First-principles data

When the (110) surface plane of InAl3 (Pmmm) (slab thickness = 4.8 Å) is calculated with PBE, the surface energy is 0.61 J/m^2.

When the (001) surface plane of GeSnO4 (P2_1/c) (slab thickness = 10.3 Å) is calculated with r2SCAN, the surface energy is 1.60 J/m^2.

We ran rigid-ion Morse (force field) on the (110) surface of rutile GeO2 (P42/mnm) (15.7 Å film) and found that its surface energy is 1.92 J/m^2.

We ran PET-OMAD-S (machine-learned potential) on the (110) surface plane of NaCl-type cadmium selenide (slab thickness = 4.0 Å) and found that its surface energy is 0.40 J/m^2.